Computed values

tetragonal hafnium oxide, Tiᵢ; DD-RSH-CAM (remark: a lower state may be missing; less sure for a partly filled d or f shell; this method missed its lab check); transition level ε(1+/0) measured from the VBM: 5.54 eV; transition level ε(1+/0) measured down from the CBM: 1.78 eV
dried amorphous SiO2, with strained, exposed Si and 1.4 free OH per nm², C atom (in C7H6O; bonded to H, O and C, and to O of the surface) of reacted benzaldehyde (inserted into a surface Si-O bond), coverage 0.69 per nm²; r²SCAN ΔSCF on r²SCAN+rVV10 geometries (remark: not checked against measurements; one small patch, and a learned potential made the glass; the surface is metastable, as it has a lower form; other products may be lower); core-level C 1s binding-energy shift (relative to C bonded to H, O and C in gaseous benzaldehyde): 0.77 eV; initial-state part of the C 1s shift (relative to C bonded to H, O and C in gaseous benzaldehyde): 1.50 eV; final-state (screening) part of the C 1s shift (relative to C bonded to H, O and C in gaseous benzaldehyde): -0.73 eV
transition state of the gas-phase reaction HfCp2Cl2 + SiF(OH)(OSiH3)2 → Hf(OSiF(OSiH3)2)CpCl2 + CpH, singlet path; second reactant: a molecular model of a silanol beside a fluoride; surface modeled: silica; ωB97X-D3(BJ); imaginary frequency magnitude: 1217 cm⁻¹; sum of Hirshfeld charges on the atoms of the first reactant: 0.18 e
transition state of the gas-phase ligand exchange Cu(acac)2 + SiH3N(CH3)2 → Cu(N(CH3)2)(acac) + SiH3OC(CH3)(CHC(CH3)(O)), doublet path; acac: acetylacetonate; ωB97X-D3(BJ); interatomic distance R(Si-O) of the incipient bond: 1.68 Å; Mayer's bond order for the nascent silicon-oxygen bond: 0.94
Cl at the fcc Cu Σ5 (210)[001] symmetric tilt GB, one solute atom per 0.86 nm²; DFT-PBEsol (remark: the same calculation in r2SCAN missed its lab check); solute segregation energy to the lowest-energy site from a substitutional site in bulk Cu (negative if bound): -1.08 eV
amorphous phase of Ga₂O₃, reaction Ga-O + H2O → Ga-OH + H-O of one molecule with one Ga-O bond, at one 1.82 Å bond picked as typical, with the attacked Ga bonded to 4 O, and the leaving O to 3 Ga at angles of 119° and 133° to the bond; PBE0-D3(BJ) on r²SCAN+rVV10 geometries (remark: a learned potential made the glass); theoretical HOMO–LUMO gap at Γ of the initial molecule-free cell: 4.38 eV; theoretical Γ-point band gap of the supercell in the pre-reaction complex: 4.44 eV
HfCp(NMe2)3 adsorbed on Si(100)-(2×1), with one Cl on each dimer atom, coverage 0.85 per nm², intact; r²SCAN+rVV10 (remark: not checked against measurements; the gap nearly closes, so it's sensitive to the cell and method); adsorption energy (negative if bound): -0.62 eV
amorphous Al2O3 with 7.2 OH per nm², reaction O-H* + HfCp(OMe)3 → O-Hf(OMe)3* + CpH (HfCp(OMe)3 = (cyclopentadienyl)trimethoxohafnium), 1.11 nm² cell, gas at 10 Pa; transition-state theory on ωB97M-V//r²SCAN+rVV10 (remark: r2SCAN+rVV10 missed its lab check on sticking probabilities; a higher saddle may lie on the way; a lower path may exist; crowded by its periodic images; one patch of a glass that a learned potential made; other bonds change too; the slab has a lower form; with estimated vibrations); log10 k_fwd (k_fwd in s⁻¹, adsorbed reactant) at 250 °C: 1.1
single Pt adatom on substrate-free graphene with a Stone-Wales defect, at the transition state for passing through; r²SCAN+rVV10; distance of the atom from the monolayer mid-plane: 0.33 Å; net Bader charge of Pt: 0.57 e; r_min(Pt–C): 1.94 Å; deformation energy of the sheet: 10.84 eV
the gas-phase reaction BiH2(iPr) → BiH2 + iPr; PBE0-D3(BJ) (remark: not checked against measurements); bond dissociation enthalpy at 298 K: 172.6 kJ mol⁻¹; ΔS_rxn at 298 K and 1 bar: 175 J/(mol K)
P2O5-SiO2 glass with an atomic ratio Si:P of 8:1 (model composition Si₃₂P₄O₇₄), reaction P-O + H2O → P-OH + H-O of one molecule with one P-O bond, at the bond with the lowest transition state found; r²SCAN on r²SCAN+rVV10 geometries (remark: barely checked against measurements; the glass is a bond-switching model; probably about 0.2 eV too low, to judge by coupled cluster on molecules; a higher saddle may lie on the way; the H passes by way of another atom); energy barrier relative to the most stable pre-reaction complex at the bond: 1.28 eV
monoclinic ScAl₇N₈ (space group #8), W_Sc, an ordered alloy; DFT-r2SCAN (remark: this charge state isn't settled); Bader charge on W for defect charge state q = -1: 1.03 e; Bader charge on W for defect charge state q = -2: 0.65 e
gaseous ReI2, name: rhenium diiodide; ωB97M-V//ωB97X-D3(BJ) (remark: not checked against measurements; probably a little low, as the bonds to iodine come out too short); VEA: 2.55 eV; anion vertical electron detachment energy (VEDE): 2.57 eV
hydrogenated amorphous carbon with 36 atomic percent hydrogen (simulated as C₉₆H₅₄), one CO2 molecule, at one cell's lowest site, centred 2.25 Å from the nearest atom of the undisturbed glass, closest contact O to H 2.31 Å; rev-vdW-DF2 on r²SCAN+rVV10 geometries (remark: not checked against measurements; the glass is a bond-switching model; for the intact gas, which may also react with the glass); E(host + dissolved gas) − E(host) − E(free gas): -0.14 eV
amorphous organosilica (SiCOH) with a quarter of its siloxane linkages replaced by Si-CH₂-Si (represented by Si₃₂C₁₆O₄₈H₃₂), one NH3 molecule, at one cell's lowest site, centred 2.22 Å from the nearest atom of the undisturbed glass, closest contact H to H 2.28 Å; r²SCAN on r²SCAN+rVV10 geometries (remark: not checked against measurements; the glass is a bond-switching model); E(host + dissolved gas) − E(host) − E(free gas): -0.27 eV
loss of one H from AlH₂(CH₃CH(CH₃)O)* to form AlH(CH₃CH(CH₃)O)* and H* on Al-terminated Al₃Ti(110); rev-vdW-DF2 (remark: this method puts whole depositions too far uphill); ΔEr (each adsorbed species calculated separately): 0.03 eV